Calculations on the Σ11 (332)[1-10] symmetric tilt grain boundary in bcc W with r2SCAN (remark: this method missed its lab check) yield a grain boundary energy of 2.578 J m⁻² and an interface excess volume per area of 0.26 Å.

With r2SCAN, we obtain for the Σ11 (77-1)/(-5-57)[1-10] asymmetric tilt grain boundary in rock-salt TiN (remark: not checked against measurements) a grain boundary energy of 2.447 J m⁻² and an interface excess volume per area of 0.51 Å.

With HSE06, we obtain for the Σ3 (55-7)/(-1-13) asymmetric tilt boundary with a [1-10] tilt axis in diamond-structured C (remark: not checked against measurements; a lower structure may exist; may depend on the cell's size) a grain boundary energy of 2.574 J m⁻².

With PBEsol, we obtain for the (0001) twin interface in WC with the WC-type structure (remark: not checked against measurements) a grain boundary energy of 0.670 J m⁻².

Calculations on the asymmetric [111] tilt grain boundary in fcc Rh with misorientation angle 56.4° and boundary planes (-5 9 -4)/(-18 7 11) with PBEsol (remark: not checked against measurements; may depend on the cell's size) yield a grain boundary energy of 1.43 J m⁻².

With RPBE, we obtain for the (40-45) twin boundary in TaN of WC structure type (remark: not checked against measurements; a lower structure may exist) a grain boundary energy of 2.082 J m⁻².

With r2SCAN, we obtain for the Σ25 (430)[001] symmetric tilt grain boundary in rock-salt MgO (remark: not checked against measurements; may depend on the cell's size) a grain boundary energy of 1.550 J m⁻² and a grain-boundary free volume per unit area of 0.32 Å.

With r2SCAN, we obtain for the (11-21)[1-100] symmetric tilt grain boundary in AlB2-type TiB2 (remark: not checked against measurements) a grain boundary energy of 2.752 J m⁻² and an interface excess volume per area of 0.18 Å.

Calculations on the Σ99 (557)[1-10] symmetric tilt grain boundary in diamond-cubic Si with HSE06 (remark: not checked against measurements; a lower structure may exist; may depend on the cell's size) yield a grain boundary energy of 0.476 J m⁻².

With RPBE, we obtain for the Σ21 (541)[-111] symmetric tilt grain boundary in bcc Ta (remark: the same calculation in r2SCAN missed its lab check; may depend on the cell's size) a grain boundary energy of 1.109 J m⁻².

With r2SCAN, we obtain for the Σ35 (513)[11-2] symmetric tilt grain boundary in fcc Al (remark: this method missed its lab check) a grain boundary energy of 0.581 J m⁻² and a grain-boundary free volume per unit area of 0.38 Å.

Calculations on the Σ51 (551)[1-10] symmetric tilt grain boundary in CsCl-type RuAl with PBEsol (remark: not checked against measurements; may depend on the cell's size) yield a grain boundary energy of 1.659 J m⁻².

With PBEsol, we obtain for the asymmetric 46.8° grain boundary (1 -12 8)/(14 -3 2) (Σ19) in fcc Cu (remark: not checked against measurements) a grain boundary energy of 0.78 J m⁻².

Calculations on the hcp Ru (32-53) twin boundary with r2SCAN (remark: this method missed its lab check) yield a grain boundary energy of 2.134 J m⁻² and an interface excess volume per area of 0.25 Å.

With RPBE, we obtain for the Σ19 [1-10](331) symmetric tilt boundary in face-centred cubic Ir (remark: the same calculation in r2SCAN missed its lab check) a grain boundary energy of 1.303 J m⁻².

Calculations on the (21-33) twin boundary in hcp Hf with PBEsol (remark: the same calculation in r2SCAN missed its lab check; may depend on the cell's size) yield a grain boundary energy of 0.822 J m⁻².

With RPBE, we obtain for the (112)[1-10] symmetric tilt grain boundary in MoSi2 with the C11b structure (remark: not checked against measurements) a grain boundary energy of 1.503 J m⁻².

Calculations on the symmetric Σ = 67 (337) [1-10] tilt boundary in fcc silver with PBEsol (remark: the same calculation in r2SCAN missed its lab check; a lower structure may exist; may depend on the cell's size) yield a grain boundary energy of 0.457 J m⁻².

Calculations on the asymmetric 24.7° tilt grain boundary about [110], (-6 6 5)/(-7 7 1) in bcc Mo with r2SCAN (remark: not checked against measurements) yield a grain boundary energy of 2.07 J m⁻².

With r2SCAN, we obtain for the (111)[1-10] symmetric tilt grain boundary in C11b WSi2 (remark: not checked against measurements) a grain boundary energy of 2.053 J m⁻² and an interface excess volume per area of 0.29 Å.

With r2SCAN, we obtain for the 52° (-8 -3 1)/(4 1 1) asymmetric grain boundary in θ-CuAl2 (remark: not checked against measurements) a grain boundary energy of 0.57 J m⁻².

Calculations on the Σ27 (552)[1-10] symmetric tilt grain boundary in CsCl-type RhAl with PBEsol (remark: not checked against measurements) yield a grain boundary energy of 1.656 J m⁻².

With r2SCAN, we obtain for the asymmetric 73° grain boundary (-1 0 4)/(2 0 1) in D022 Al3Ti (remark: not checked against measurements) a grain boundary energy of 1.15 J m⁻².

With r2SCAN, we obtain for the asymmetric 43.2° grain boundary (5 -8 4)/(-10 -2 1) (Σ35) in L12 Al3Sc (remark: not checked against measurements) a grain boundary energy of 1.13 J m⁻².

Calculations on the Σ17 (223) twin boundary in B20 CoSi with r2SCAN (remark: not checked against measurements; r2SCAN probably overstates its magnetism; a lower structure may exist) yield a grain boundary energy of 1.492 J m⁻² and a grain-boundary free volume per unit area of 0.35 Å.

With PBEsol, we obtain for the Σ25 (534)[11-2] symmetric tilt grain boundary in CsCl-type IrAl (remark: not checked against measurements) a grain boundary energy of 1.554 J m⁻².

With RPBE, we obtain for the Σ25 (710)[001] symmetric tilt grain boundary in β-Sn (remark: the same calculation in r2SCAN missed its lab check; a lower structure may exist; sensitive to the k-points; may depend on the cell's size; the boundary is a wide layer) a grain boundary energy of 0.142 J m⁻².

Calculations on the (31-41) twin boundary in hcp Os with RPBE (remark: the same calculation in r2SCAN missed its lab check) yield a grain boundary energy of 2.303 J m⁻².

With PBEsol, we obtain for the (311) twin boundary in rutile TiO2 (remark: not checked against measurements; may depend on the cell's size) a grain boundary energy of 0.386 J m⁻².

With r2SCAN, we obtain for the asymmetric 52.2° grain boundary (3 -4 0)/(2 -11 10) (Σ75) in CsCl-type NiAl (remark: not checked against measurements; may depend on the cell's size) a grain boundary energy of 1.31 J m⁻².

Calculations on the Σ9 (111)/(-1-15)[1-10] asymmetric tilt grain boundary in fluorite NiSi2 with PBEsol (remark: not checked against measurements; a lower structure may exist) yield a grain boundary energy of 0.848 J m⁻².

With r2SCAN, we obtain for the Σ3 (112)[1-10] symmetric tilt grain boundary in rock-salt HfN (remark: not checked against measurements) a grain boundary energy of 1.732 J m⁻² and an interface excess volume per area of 0.79 Å.